DFT results

According to r2SCAN, tetragonal Zr-Mn-Pt compound ZrMnPt2 (space group I4/mmm) has a maximum sphere-projected spin moment of 4.11 Bohr magnetons.
At the r2SCAN level, rhombohedral SrZr4P6O24 (space group R-3) shows a bulk modulus B0 of 63 GPa.
According to r2SCAN, monoclinic KNaBa2B2O6 (space group C2/m) has a Na quadrupolar coupling magnitude of 4.71 MHz, a maximum sodium nuclear quadrupole resonance (NQR) frequency of 2.36 MHz, a Vzz at the Ba nucleus of 7.81 ×10²¹ V/m², a Ba quadrupolar asymmetry parameter ηQ of 0.18, a Ba quadrupolar coupling magnitude of 44.6 MHz and a maximum barium nuclear quadrupole resonance (NQR) frequency of 22.4 MHz.
At the r²SCAN+rVV10 level, trigonal rubidium yttrium tin chloride RbYSnCl6 (space group P312) shows a Vzz at the Rb nucleus of 0.36 ×10²¹ V/m², a Rb quadrupolar asymmetry parameter ηQ of 0.00, a Rb quadrupolar coupling magnitude of 1.17 MHz, a maximum rubidium nuclear quadrupole resonance (NQR) frequency of 0.585 MHz, a Vzz at the Y nucleus of 0.28 ×10²¹ V/m² and an Y quadrupolar asymmetry parameter ηQ of 0.00.
At the r²SCAN+rVV10 level, triclinic tantalum vanadium sulfide TaV2S6 (space group P-1) shows an average Bader charge of Ta of 2.15 e, an average Bader charge of V of 1.55 e and an average Bader charge of S of -0.87 e.
According to r2SCAN, rhombohedral AgH3F4 (space group R-3c) has a shortest H–F bond length of 0.99 Å and a shortest Ag–F bond length of 2.52 Å.
At the r2SCAN level, IrGe2 (space group Cmce) shows an Ir 5d PDOS per atom integrated over occupied states of 8.0, a centroid of the occupied Ir 5d PDOS (EF = 0) of -3.31 eV, a Ge 4s PDOS per atom integrated over occupied states of 1.4, a centroid of the occupied Ge 4s PDOS (EF = 0) of -8.86 eV, a Ge 4p PDOS per atom integrated over occupied states of 2.6 and a centroid of the occupied Ge 4p PDOS (EF = 0) of -4.14 eV.
At the r2SCAN level, hexagonal Zr3GeC2 (space group P63/mmc) shows a bare plasma frequency ωpl of 4.58 eV, a Fermi-surface rms average of vF of 6.95 ×10⁵ m/s, a ρ0 × λ of 17.0 ×10⁻¹⁶ Ω m², a minimum plasma energy ħω_p of 4.23 eV, a largest principal plasma frequency of 4.74 eV and a ρλ along the most favorable axis of 16.1 ×10⁻¹⁶ Ω m².